Calculated properties

compound	system	theory	remark	log10 of the uptake rate ratio, Mo(110) versus hydroxyl-terminated Si3N4, 150 °C
bare Mo(110) versus β-Si3N4(0001) with 6.0 OH and 6.0 NH per nm²	initial uptake of Mo(C6H6)2 with no inhibitor, precursor at 10 Pa	transition-state theory on r2SCAN+rVV10 (no better than guessing on published processes)	this method missed its lab check on sticking probabilities; first steps on ideal surfaces, not a film's selectivity; the slab has a lower form; this approach missed its lab check on selectivity; uptake on Mo(110) may be too high; uptake on hydroxylated Si3N4 may be too low	16.1